Computed values

At the DFT-r2SCAN level, Ti3Cu4Ge4 (Immm) shows a Curie temperature TC of 115 K, a T_ord (mean field) of 143 K, a Curie–Weiss temperature of 143 K and a bandwidth of spin-wave excitations of 259 meV.
At the DFT-r2SCAN level, ScMo2O7F (P2/c) shows a VB1–VB2 splitting of 0.00 eV.
According to DFT-r2SCAN, Ti2Te (Pnnm) has an average QTAIM charge of Ti of 0.77 e and an average QTAIM charge of Te of -1.55 e.
According to DFT-r2SCAN, PuGeF7 (P21) has a mean atomic volume of 14 Å³ per atom.
At the r2SCAN+rVV10 level, SrPd2F6 (C2/m) shows a net magnetic moment μ of 0.0 Bohr magnetons per atom.
At the r2SCAN+rVV10 level, Pb2CdO2F2 (C2/m) shows an in-plane conduction-band effective mass of 0.51 m0, an electron density-of-states effective mass of 0.79 m0, an effective conduction band density of states (300 K) of 1.8e+19 cm^-3, a splitting between the lowest and second-lowest conduction bands of 1.11 eV, a valence-band hole effective mass of 3.7 m0 and an effective hole mass in the layer plane of 5.8 m0.
At the DFT-r2SCAN level, Sr2IrIn (Amm2) shows a per-atom electron population of the occupied Ir(5d) states of 8.6, an occupied Ir 5d band centre relative to EF of -1.68 eV, a per-atom electron population of the occupied In(5s) states of 1.6, an occupied In 5s band centre relative to EF of -5.72 eV, a per-atom electron population of the occupied In(5p) states of 2.7 and an occupied In 5p band centre relative to EF of -2.02 eV.
At the r2SCAN+rVV10 shifted to the HSE06 gap level, Hg3HfTe2F6 (P-3m1) shows a photon energy at which the direct absorption coefficient reaches 1 μm⁻¹ of 3.54 eV, a calculated optical absorption onset relative to Eg of 0.23 eV, a photon energy at which the direct absorption coefficient reaches 10 μm⁻¹ of 3.63 eV, a direct contribution to the absorption coefficient at 589 nm of 0.00 per μm and an ideal solar cell efficiency for a 0.5 μm thick absorber with direct absorption only of 1.0 %.
At the DFT-r2SCAN level, La3Ni3Bi4 (I-43d) shows an average Bader volume of La of 22.6 Å^3, an average Bader volume of Ni of 17.1 Å^3 and an average Bader volume of Bi of 31.9 Å^3.
At the DFT-r2SCAN level, RuPd2Al3 (P4/mmm) shows an interband ε2 at 0.5 eV of 41, an interband ε2 at 0.75 eV of 16, an interband ε2 at 1 eV of 14, an interband ε2 at 1.25 eV of 17, an interband ε2 at 1.5 eV of 15 and an interband ε2 at 2 eV of 14.
At the DFT-r2SCAN level, CrMnFeGe (F-43m) shows a local magnetic moment on Cr of -2.82 μB, a local magnetic moment on Mn of 3.39 μB, a local magnetic moment on Fe of 0.65 μB and a local magnetic moment on Ge of 0.04 μB.
According to r2SCAN + spin-orbit coupling, CaTiO3 (R-3c) has a SOC-induced valence-band spin splitting of 0.00 meV, a k-linear spin-splitting coefficient of the valence band of 0.00 eV Å, an energy separation of the spin-split conduction bands of 0.00 meV and a linear spin-splitting coefficient of the conduction band of 0.00 eV Å.
At the DFT-r2SCAN level, Ba2AgGa (P4/mmm) shows an EFG Vzz (Ba) of -3.93 ×10²¹ V/m², an EFG asymmetry parameter η at the Ba site of 0.34, an unsigned quadrupole coupling constant (QCC) of Ba of 22.4 MHz, a Ba NQR frequency ν_NQR (highest line) of 11.4 MHz, an EFG Vzz (Ag) of 1.24 ×10²¹ V/m² and an EFG asymmetry parameter η at the Ag site of 0.00.
According to r2SCAN+rVV10, ordered AgIn0.5Ga0.5Te2 (I-42m) has a conduction-band effective mass of 0.06 m0.
At the r2SCAN+rVV10 level, CsRbAuP (P21/m) shows a heat of formation of -0.6 eV per atom.
At the DFT-r2SCAN level, ScIn2 (Pnma) shows a heat of formation of -0.4 eV per atom.